Simulation summary

compound; case; functional; remark; result
amorphous In-Ga-O with In:Ga = 1:1; "In atom (bonded to 3 O and 1 H; to 5 O without the defect; 1.85 Å from the defect) at an O vacancy holding one H (charge -1; as H on metal; the missing O was bonded to 1 In and 2 Ga; nearest metals Ga at 1.7 Å, In at 2.0 Å, Ga at 3.0 Å, Ga at 3.5 Å and Ga at 3.5 Å)"; LAK on r2SCAN geometries; "such values missed their lab check, which had only other elements; a learned potential made the glass; it may ionize in a larger cell; metals trap two of the electrons, and in HSE06 such forms are almost never as stable as charge +1; includes a lasting rearrangement of the glass"; ¹¹⁵In nuclear quadrupole coupling constant (C_Q) -202 MHz
amorphous In-Ga-Zn-O (In:Ga:Zn = 3:2:1); In atom (bonded to 5 O at 2.06 to 2.27 Å), non-defective cell, melt-quench realization 8; r2SCAN; "such values missed their lab check, which had only other elements; a learned potential made the glass"; "¹¹⁵In nuclear quadrupole coupling constant (C_Q) 378 MHz; quadrupolar asymmetry parameter ηQ 0.54"
amorphous In-Zn-O with In:Zn = 5:1; "In atom (with a share of the trapped electrons; neighbours O at 2.06, 2.15, 2.18 and 2.27 Å; nearest metal In at 2.82 Å; 2.25 Å from the defect) at an O vacancy holding one H (charge -1; as H on metal; the missing O was bonded to 3 In; nearest metals In at 1.7 Å, In at 2.0 Å, In at 2.3 Å, In at 2.9 Å and Zn at 3.4 Å)"; LAK on r2SCAN geometries; "such values missed their lab check, which had only other elements; a learned potential made the glass; the structure isn't a minimum in HSE06; it may ionize in a larger cell; metals trap two of the electrons, and in HSE06 such forms are almost never as stable as charge +1"; "¹¹⁵In nuclear quadrupole coupling constant (C_Q) -280 MHz; quadrupolar asymmetry parameter ηQ 0.66"
amorphous In-Ga-Zn-O (In:Ga:Zn = 2:1:2); In atom (bonded to 5 O at 2.11 to 2.20 Å), non-defective cell, melt-quench realization 5; r2SCAN; "such values missed their lab check, which had only other elements; a learned potential made the glass; the sign means little, as η is near 1"; "¹¹⁵In nuclear quadrupole coupling constant (C_Q) 195 MHz; quadrupolar asymmetry parameter ηQ 0.96"
amorphous In-Zn oxide (In:Zn = 1:1); "In atom (bonded to 5 O and 1 H; to 6 O without the defect; 1.98 Å from the defect) at interstitial H (charge -1; as H on metal; nearest metals In at 1.9 Å, In at 2.0 Å, In at 2.6 Å, In at 3.2 Å and In at 3.5 Å)"; LAK on r2SCAN geometries; "such values missed their lab check, which had only other elements; a learned potential made the glass; usually not the lowest form at this charge"; ¹¹⁵In nuclear quadrupole coupling constant (C_Q) 235 MHz
amorphous In-Ga-Zn-O (In:Ga:Zn = 3:1:1); "In atom (bonded to 6 O; 3.76 Å from the defect) at interstitial H (charge -1; as H on metal; nearest metals In at 1.7 Å, Ga at 2.4 Å, Ga at 2.9 Å, In at 2.9 Å and In at 3.2 Å)"; r2SCAN; "such values missed their lab check, which had only other elements; a learned potential made the glass; usually not the lowest form at this charge"; "¹¹⁵In nuclear quadrupole coupling constant (C_Q) 162 MHz; quadrupolar asymmetry parameter ηQ 0.83"
amorphous In-Zn-O with In:Zn = 2:1; "In atom (bonded to 6 O; 2.93 Å from the defect) at an O vacancy holding two H (charge +2; as one H on metal and a hydroxyl; the missing O was bonded to 1 In and 2 Zn; nearest metals Zn at 1.7 Å, In at 2.1 Å, Zn at 2.5 Å, In at 3.4 Å and In at 3.5 Å)"; HSE06 on r2SCAN geometries; "such values missed their lab check, which had only other elements; a learned potential made the glass"; ¹¹⁵In nuclear quadrupole coupling constant (C_Q) -225 MHz
amorphous In-Ga-Zn-O (In:Ga:Zn = 5:1:6); "In atom (bonded to 6 O; 3.40 Å from the defect) at an O vacancy (charge +2; the missing O was bonded to 4 Zn; nearest metals Zn at 2.5 Å, Zn at 2.6 Å, Zn at 2.6 Å, Zn at 2.9 Å and Zn at 3.0 Å)"; HSE06 on r2SCAN geometries; "such values missed their lab check, which had only other elements; a learned potential made the glass"; ¹¹⁵In nuclear quadrupole coupling constant (C_Q) -239 MHz
amorphous In-Ga-Zn-O (In:Ga:Zn = 10:1:1); "In atom (bonded to 6 O; 3.63 Å from the defect) at interstitial H (charge -1; as a hydroxyl; nearest metals Ga at 2.7 Å, Zn at 2.7 Å, In at 2.8 Å, In at 3.0 Å and In at 3.2 Å)"; HSE06 on r2SCAN geometries; "such values missed their lab check, which had only other elements; a learned potential made the glass; it may ionize in a larger cell; metals trap two of the electrons, and in HSE06 such forms are almost never as stable as charge +1; includes a lasting rearrangement of the glass; the sign means little, as η is near 1"; ¹¹⁵In nuclear quadrupole coupling constant (C_Q) 139 MHz
amorphous In-Ga oxide (In:Ga = 2:1); "In atom (neighbours O at 2.06, 2.11, 2.15, 2.37 and 2.57 Å; H at 1.85 Å; nearest metal Ga at 3.28 Å; 1.85 Å from the defect) at interstitial H (charge -1; as H on metal; nearest metals In at 1.9 Å, In at 1.9 Å, Ga at 2.6 Å, In at 3.2 Å and Ga at 3.3 Å)"; r2SCAN; "such values missed their lab check, which had only other elements; a learned potential made the glass; usually not the lowest form at this charge; includes a lasting rearrangement of the glass"; "¹¹⁵In nuclear quadrupole coupling constant (C_Q) 282 MHz; quadrupolar asymmetry parameter ηQ 0.73"
amorphous In-Ga-Zn oxide (In:Ga:Zn = 2:1:3); In atom (bonded to 5 O at 2.11 to 2.25 Å), defect-free, quenched sample 4; HSE06 on r2SCAN geometries; "such values missed their lab check, which had only other elements; a learned potential made the glass"; ¹¹⁵In nuclear quadrupole coupling constant (C_Q) 222 MHz
amorphous In-Ga-O with In:Ga = 1:2; In atom (bonded to 6 O at 2.09 to 2.39 Å), non-defective cell, melt-quench realization 4; HSE06 on r2SCAN geometries; "such values missed their lab check, which had only other elements; a learned potential made the glass"; ¹¹⁵In nuclear quadrupole coupling constant (C_Q) 237 MHz